Computed values

a 5-atom Zn cluster on bare GaN(10-10), lowest form found, unreacted with the surface / rev-vdW-DF2 (remark: the same calculation in r2SCAN+rVV10 missed its lab check) / Eb = [n E_adatom/slab − E_cluster/slab − (n − 1) E_slab]/n: 0.15 eV / E_(N−1) + E1 − EN (adsorbed clusters and isolated adatom): 0.43 eV / excess energy per atom relative to the bulk metal: 0.12 eV / Eb = (E_slab + n E_atom − E_cluster/slab)/n: 0.99 eV / energy to split into supported clusters of 3 and 2 atoms: 0.68 eV
La interstitial in a-GeO2, charge state +2, averaged over the lowest-energy site in each cell / r2SCAN meta-GGA (remark: a learned potential made the glass; an electronic state is unsure) / Bader effective charge of La, positive for electron loss: 2.29 e / spin moment of the whole cell (N↑ − N↓): 1 μ_B
vanadium monocarbide (Fm-3m), V_C–B complex / r²SCAN+rVV10 on rescaled r²SCAN geometries (remark: not checked against measurements; run without spin, though r2SCAN would give the crystal moments) / log₁₀ cv for 50% B trapping at 100 °C (cv in vacancies per host atom): -15.1 / log₁₀ cv for 50% B trapping at 400 °C (cv in vacancies per host atom): -8.4 / log₁₀ cv for 50% B trapping at 800 °C (cv in vacancies per host atom): -5.3
4H-carborundum (P6_3mc), complex of a Ti atom occupying a Si lattice site and a Cl atom occupying a C lattice site (Ti_Si–Cl_C), 4H polytype, charge +2, spin 1/2, on the quasi-cubic site of C and the quasi-cubic site of Si, about Cs symmetry, nucleus: Si with 4 C at 1.82 to 1.91 Å, 3.23 Å from the atom with the most spin, mean of 2 alike / HSE06 hybrid DFT (remark: the isotropic part lacks core polarization) / eigenvalue of A(²⁹Si) closest to zero: -8.27 MHz / ²⁹Si A-tensor principal component of second-largest magnitude: -9.02 MHz / ²⁹Si principal hyperfine coupling constant of largest magnitude: -11.3 MHz
Cl/NH-terminated β-Si3N4(0001) (6.0 Cl/nm², 6.0 NH/nm²), etch step (*N)2SiCl2 + HCl(g) → (*N)SiCl3 + *NH (HCl breaking the Si-N back bond; once the site has reacted with 1 HCl; the site also has a dative bond to *NH2), simulation cell of 1.50 nm² / HSE06-D3(BJ)//r²SCAN+rVV10 with a ωB97M-V cluster correction (remark: not checked against measurements; includes the relief of any strain from the step before; other bonds change too) / product energy relative to the separated reactants: -1.23 eV
amorphous SiO2 with 4.1 OH/nm², band of the O-H stretch of weakly hydrogen-bonded OH bonded to Si (one mode per cell) at the reacting site before the step O-H* + O-MoCl4* → (O)2MoCl3* + HCl (earlier: MoCl5 binds at O-H and loses Cl as HCl), in-plane cell area of 1.5 nm² / rev-vdW-DF2 (remark: not checked against measurements; one small patch, and a learned potential made the glass) / integrated IR absorption intensity per cell, polarised along the surface normal: 74 km/mol
the gas-phase dissociative electron attachment e⁻ + BMe2(NiPr2) → BMe(NiPr2)⁻ + CH3 / r²SCAN-D4//ωB97X-D3(BJ) (remark: not checked against measurements) / thermodynamic threshold (T = 0 K): 4.11 eV
H_i in the interfacial region of HfSiO4 on Si(001), 0.2 Å into the amorphous HfSiO4 from interface 2, the lower (001) face of Si against HfSiO4, bonded to 2 Si at charge +1, bonded to 1 Si at charge -1 / TASK (remark: one site in one model; the same calculation in HSE06 missed its lab check) / +1/0 CTL with respect to the VBM of Si: 0.18 eV / 0/-1 CTL with respect to the VBM of Si: 0.40 eV
amorphous indium gallium zinc oxide (In:Ga:Zn = 2:1:2 in atomic ratio) with interstitial oxygen, site that relaxes to a peroxide ion in charge state 0, with one O bonded to Ga at 2.12 Å and In at 2.23 Å and the second O to Ga at 1.94 Å and Zn at 1.97 Å, EF = E_CBM, μ referenced to ½O2 / HISS (remark: a learned potential made the glass; not checked against measurements, and a related check on crystals missed; one site in one model) / formation energy at charge -2: -1.68 eV
unmodified MgO (100) surface, ordered monolayer of the thiol C6H6S (R-SH → RS* + H*, R = phenyl, H* on a surface anion), grafting density 3.25 molecules/nm², 2 per simulation cell / optB88-vdW on rev-vdW-DF2 geometries (remark: this kind of calculation missed its lab check; such changes were mostly too negative; protons moved, so the layer isn't quite the equation's product) / work function change upon coating (vacuum level shift, no band bending): 0.55 eV
glassy Ta3N5, one triplet O2 molecule, static structure, most stable location in one simulation box, center-to-nearest-atom distance in undisturbed glass: 2.27 Å, shortest contact: O···Ta 2.28 Å / r²SCAN+rVV10 (remark: a learned potential made the glass; the search can miss sites where the gas takes an electron or reacts; for the intact gas, which may also react with the glass; the gas is partly an ion, which semilocal DFT favours; some of the gas's spin passes to the glass) / highest harmonic frequency from the guest-only partial Hessian: 1220 cm⁻¹ / 2nd highest harmonic frequency of the guest (host atoms fixed): 410 cm⁻¹ / 3rd highest harmonic normal-mode frequency of the gas species with the glass network fixed: 300 cm⁻¹ / 4th highest guest harmonic frequency in the frozen-host approximation: 260 cm⁻¹ / 5th highest guest harmonic frequency in the frozen-host approximation: 200 cm⁻¹ / 6th highest guest harmonic frequency in the frozen-host approximation: 190 cm⁻¹
wurtzite AlN(0001) capacitor with short-circuited Al(111) electrodes, 8 cation planes thick, fcc Al strained to fit the film, abrupt single-domain model, polarized from bottom to top, with one N vacancy in the layer of cation plane 6 from the bottom, one per 58 Å², neutral cell / PBEsol with a finer k-mesh on r²SCAN+rVV10 geometries (remark: not checked against measurements; an electrode reconstructed) / E_f(vacancy) (vs. N2 at 0 K, uncorrected): 5.15 eV
niobium(IV) carbide (Fm-3m), migration of the Sb interstitial / r2SCAN meta-GGA (remark: not checked against measurements; a lower path may be missing) / barrier to long-range 3D migration: 4.27 eV / transition-state solution energy of Sb, highest saddle, vs. elemental bulk Sb: 15.72 eV / Em for the direct interstitial mechanism, solute never residing on a host site: 1.58 eV
ZB GaN containing 4.17% magnesium and 2.08% tantalum (cation basis), fully relaxed, single Ga45Mg2TaN48 SQS / r²SCAN+rVV10 / average volume per cation: 22.87 Å^3
SiGe (F-43m) at a substitutional Se doping level of 7.3×10²⁰ cm⁻³ (Si-site dopant fraction x = 3.12%), long-range-ordered alloy, periodic impurities in the neutral charge state, lattice vectors from r2SCAN before doping, defect point group -43m, SOC off / LAK on r²SCAN geometries (remark: not checked against measurements; its carriers are neither clearly free nor bound) / height of the L valley above the bottom of the conduction band in the pure host: 0.451 eV
free-standing (001) slab of monoclinic (P21/c) HfO2 with 6 cation layers, 2×1 cell with bare faces: 2 Nd substituted for Hf, 1 V_O, 53 Å² cell, dopant layer = 2nd cation layer from the surface / r²SCAN+rVV10 (remark: not checked against measurements) / average bond-vector change from doping in cation layer 1, counting from the doped side: 0.47 Å / average bond-vector change from doping in cation layer 2, counting from the doped side: 0.55 Å / average bond-vector change from doping in cation layer 3, counting from the doped side: 0.15 Å / average bond-vector change from doping in cation layer 4, counting from the doped side: 0.05 Å / average bond-vector change from doping in cation layer 5, counting from the doped side: 0.02 Å / average bond-vector change from doping in cation layer 6, counting from the doped side: 0.01 Å
cubic ZnS (F-43m) doped with Cl on 3.12% of the S sites (8.0×10²⁰ cm⁻³), neutral dopants arranged periodically, fixed undoped r2SCAN cell, without spin-orbit interaction / LAK on r²SCAN geometries (remark: the same calculation in HSE06 missed its lab check) / theoretical Eg(doped) − Eg(undoped), taken between host-like band edges: -0.035 eV
hydroxyl-covered (0001) face of alpha-Al2O3 bearing 15.3 bridged OH groups per square nanometre, C atom (in a molecule with no bond to the surface; bonded to 2 H, O and C; one of 3 alike) of intact adsorbed (3-aminopropyl)triethoxysilane, surface concentration Γ = 0.73 nm⁻² / r²SCAN+rVV10 / length of the shortest carbon–hydrogen bond: 1.09 Å / longest C-H bond distance: 1.10 Å / length of the C–O bond: 1.43 Å / d_C-C: 1.51 Å / vertical distance above the highest heavy atom of the adsorbate-free surface: 3.1 Å
tin(IV) sulfide (P-3m1), 1T, (0001)[-1100] shear deformation, relaxed-stress conditions for all other components / r²SCAN+rVV10 (remark: the indices depend on the axes' setting, which may be turned 180° about c from the usual one) / lowest vibrational frequency of a small supercell strained 10.5% in shear (rigid translations removed, imaginary shown as negative): 1.68 THz
rhombohedral lanthanum aluminum oxide (R-3c), Co atom occupying an Al lattice site (Co_Al), N↑ − N↓ equivalent to 2 μB at q = 0 and 3 μB at q = -1, higher-lying local minimum at q = 0 / r2SCAN meta-GGA (remark: a lower electronic state was found; such values missed their lab check) / photoluminescence linewidth at 0 K for recombination of a conduction-band electron with the defect in charge state 0: 0.59 eV / emission bandwidth at 0 K for hole capture by a center of charge -1: 0.55 eV
amorphous oxide with a metal composition of In:Ga:Zn = 3:2:1, O atom (bonded to 2 In and 2 Ga; 3.09 Å from the defect) at an O vacancy (charge +2; the missing O was bonded to 1 In, 1 Ga and 1 Zn; nearest metals Ga at 2.1 Å, Zn at 2.1 Å, In at 2.2 Å, Ga at 3.1 Å and Ga at 3.3 Å) / LAK on r²SCAN geometries (remark: such values missed their lab check; a learned potential made the glass) / ¹⁷O quadrupole coupling constant (C_Q): 2.23 MHz
single Pt atom adsorbed on the Ir(111) surface at a biaxial tensile strain of 1.5% / r²SCAN+rVV10 (remark: not checked against measurements) / ΔE_hop, easy direction: 0.271 eV
Ruddlesden-Popper Sr5Ti4O13 with 1 Sr replaced by Ba per 2 formula units, stress-free, space group C2, the ideal Ruddlesden-Popper cell's axes a ≤ b, single domain at 0 K and fixed strain / DFT-LDA (remark: the same calculation in r2SCAN+rVV10 missed its lab check; a very soft mode makes the permittivity uncertain along one axis; functionals disagree over twofold along one direction; functionals disagree on whether it's polar) / lowest principal value of the static dielectric constant κ: 45.8 / middle principal value of the diagonalised static permittivity tensor: 400 / largest principal component of the total (electronic + ionic) static dielectric tensor: 469
the gas-phase dissociative electron attachment e⁻ + Mn(iPr-amd)2 → Mn(iPr-amd) + iPr-amd⁻, iPr-amd: N,N'-diisopropylacetamidinato / B2GP-PLYP-D3(BJ)//ωB97X-D3(BJ) (remark: not checked against measurements) / thermodynamic threshold (T = 0 K): 2.27 eV
rock salt Al0.75Sc0.25N with C on 4.17% of the anion sites and O on 4.17% of the anion sites, fully relaxed, single Al36Sc12C2N44O2 SQS / DFT-LDA (remark: the same calculation in r2SCAN+rVV10 missed its lab check) / total energy relative to the wurtzite structure: 71.8 meV per formula unit
amorphous In-Zn oxide (In:Zn = 1:3), O atom (bonded to 3 In and 1 Zn at 1.94 to 2.15 Å), defect-free, quenched sample 5 / r2SCAN meta-GGA (remark: such values missed their lab check; a learned potential made the glass; the sign means little, as η is near 1) / ¹⁷O quadrupole coupling constant (C_Q): -2.02 MHz / EFG tensor asymmetry: 0.99
zirconium mononitride (Fm-3m), migration of the Ar interstitial, in its equilibrium configuration Ar kicks out a host N atom and occupies its site / RPBE on rescaled r²SCAN geometries (remark: not checked against measurements; the small cell strains the interstitial, raising its energy; the small cell strains the saddle, raising its energy) / Em (3D diffusion, without ZPE): 1.49 eV / Em for 3D diffusion (incl. r2SCAN ZPE): 1.48 eV
ordered Hf0.5Zr0.5O2 (Pc), complex of an O vacancy defect and an Y atom occupying a Hf lattice site (v_O–Y_Hf), polar orthorhombic phase, Hf and Zr in alternate (001) planes, charge 0, spin 1/2, on the O site with 2 Hf and 1 Zr at a mean 2.11 Å, about C1 symmetry, nucleus: O with 1 Hf at 2.00 Å, 1 Zr at 2.12 Å and 1 Y at 2.24 Å, 3.17 Å from the atom with the most spin / r²SCAN on HSE06 geometries (remark: in a test radical the isotropic part was over 25% off the all-electron value) / ¹⁷O Fermi contact term: -9.03 MHz / anisotropic ¹⁷O hyperfine coupling constant b (A∥ = a + 2b): -2.30 MHz
amorphous indium gallium oxide with an atomic In:Ga ratio of 1:2, O atom (bonded to 1 In and 2 Ga; to 3 Ga without the defect; 1.67 Å from the defect) at an O vacancy with two H 3.5 and 4.1 Å away (charge 0; as two H on metals; the missing O was bonded to 1 In and 2 Ga; the metals nearest to the vacant site are Ga at 2.0 Å, In at 2.0 Å, Ga at 2.3 Å, In at 3.0 Å and In at 3.5 Å) / r2SCAN meta-GGA (remark: not checked against measurements; a learned potential made the glass; with the core hole its sign may differ) / O 1s binding energy shift in the initial-state approximation, relative to the O mean in the pristine film: 0.35 eV / initial-state ΔBE(O 1s) vs. the same atom without the defect: 0.46 eV
wurtzite aluminium nitride, Be atom occupying an Al lattice site (Be_Al), charge 0, spin 1/2, about C3v symmetry, nucleus: N with 4 Al at 1.89 to 1.90 Å, 2.88 Å from the atom with the most spin, mean of 3 alike / HSE06 hybrid DFT / isotropic ¹⁴N hfcc: 3.55 MHz / axial part b of the ¹⁴N hyperfine interaction (A∥ = a_iso + 2b): 2.45 MHz / ¹⁴N quadrupole coupling constant e²qQ/h: 0.18 MHz / asymmetry parameter of the electric-field-gradient (EFG) tensor: 0.43 / net spin within the atom's Voronoi cell: 0.042 electrons / s-orbital spin population in the atom's PAW sphere: 0.002 electrons
NaCl-type MgO–CaO superlattice with (111) orientation, 3/1 cation-plane sequence, zero-stress R-3m structure, pseudocubic axis convention a ≤ b ≤ c / r²SCAN+rVV10 (remark: not checked against measurements) / lattice parameter a: 4.342 Å / unit-cell dimension b: 4.342 Å / lattice constant c: 4.342 Å / cell volume divided by the number of formula units: 20.47 Å^3 / largest cell-angle deviation Δθ_max from 90°: 0.2 °
Mo/o-Hf0.5Zr0.5O2/Mo stack in short circuit ((001)-oriented Pca2_1 film, (110)-oriented metal), 8 cation planes thick, ordered alloy, bcc Mo strained to the oxide's in-plane lattice, abrupt single-domain model, P relative to fluorite (cubic), top Mo electrode with its interface plane replaced by Ta / TASK on r²SCAN+rVV10 geometries (remark: not checked against measurements) / ΔΦBn (mean of top and bottom interfaces, up minus down polarization): -0.01 eV